DFT results

crystal & space group & system & method & result \\
\hline
WFeP2 & P63/mmc & no spin & r²SCAN & ρ_calc 9.59 g/cm³; cohesion energy 5.21 eV/atom; DOS at the Fermi level 0.55 per eV per atom \\
NaP2N3H2 & #157 & - & HSE06 & E_f -0.46 eV/atom \\
CsPbO(CO3) & #1 & - & r²SCAN & ρ_calc 5.70 g/cm³; energy above the convex hull of competing phases 57 meV/atom; cohesion energy 4.71 eV/atom \\
NaNiMnO4 & #11 & - & r²SCAN & maximum on-site magnetic moment 2.48 μB; magnetic polarization J 0.30 T; E(lowest non-FM order) − E(FM) -49 meV per magnetic atom \\
(PSBr3)2(Br2) & P-1 & - & r²SCAN+D4 & average volume per atom 33.1 Å³/atom \\
Cs2TlCuF6 & #65 & - & r²SCAN & calculated lowest direct bandgap 0.99 eV \\
MgMn2Ni4Sn & #123 & - & r²SCAN & ρ_calc 7.63 g/cm³; cohesion energy 3.97 eV/atom; DOS at the Fermi level 0.592 per eV per atom \\
Ce2YbUO6 & #14 & - & r²SCAN+U & average volume per atom 15.5 Å³/atom \\
RbIF4 & I4/mcm & - & r²SCAN+rVV10 & average volume per atom 20.3 Å³/atom \\
LaAu3S3 & #182 & no spin & r²SCAN+D4 & average volume per atom 22.8 Å³/atom \\
LiVO2 & #194 & - & r²SCAN & E_f -2.58 eV/atom \\
Li4TiO4 & #42 & - & r²SCAN & E_f -2.54 eV/atom \\